DFT results

Y2Ge2O7 (space group C2/c) | PBEsol | effective mass of electrons 0.45 mₑ
BiAlCl6 (space group R-3) | TASK | effective mass of electrons 1.11 mₑ